Q: What does HSE06 hybrid DFT give for FeV2Se5 in Cmcm?
A: The calculated energy gap is 0.00 eV.